formula, symmetry, case, method, remark, ΔE_sub [eV]
BeCN2, I-42d, "B at the Be position (BBe), 1 of 12 replaced", GGA-PBEsol, -, 3.35
CaIrP, P213, "Co at the Ir position (CoIr), 1 of 8 replaced", PET-OMat-S (machine-learned potential), -, 0.55
VO3, C2/m, "F at the O position (F_O) (site 4 of 6), 1 of 24 replaced", rVV10, -, -0.54
Ca2Pt3CuAs4, C222, "Pb at the As position (PbAs) (site 2 of 3), 1 of 12 replaced", GGA-PBEsol, -, 1.14
LaAg8Te6, R-3, "Au substituting for Ag (7-fold site), 1 in 16", vdW-DF-C09, doubtful: it includes the strain energy of another functional's geometry, 0.13
KCuZrSe3, Cmcm, "As at the Se position (AsSe) (3-fold site), 1 of 18 replaced", HSE06, doubtful: it includes the strain energy of another functional's geometry, 2.26
Hf2Zr2N3, P-1, "C substituting for N (next to 2 Hf and 4 Zr), 1 in 12", GGA-PBEsol, -, 1.77
Y10Ga3Bi3, P-62m, "Sc at the Y position (ScY) (next to 3 Bi, 2 Ga and 10 Y), 1 of 20 replaced", SevenNet-0 (machine-learned potential), -, 0.23
V4NiGaC2, P-6m2, "Al at the Ga position (Al_Ga), 1 of 4 replaced", r²SCAN, -, -0.01
CaMgSc4O8, R3m, "Zr at the Sc position (ZrSc) (4-fold site), 1 of 16 replaced", r2SCAN+rVV10, doubtful, 2.04
MnP-type platinum silicide, -, "Cu at the Pt position (CuPt), 1 of 16 replaced", r²SCAN, -, 1.61
tetragonal strontium titanate, -, "Mg at the Sr position (MgSr), 1 of 8 replaced", GGA-PBEsol, -, 2.79